Computed values

gaseous V(OiPr)2⁻, triplet, anion of: diisopropoxovanadium / PBE0-D3(BJ)//ωB97X-D3(BJ) / ΔE_el(triplet → quintet): 0.20 eV
gaseous Co(OAc)2⁺, triplet, cation of: bis(acetato)cobalt / B2GP-PLYP-D3(BJ)//ωB97X-D3(BJ) (remark: an electronic state is unsure) / ΔE_el(triplet → quintet): 0.71 eV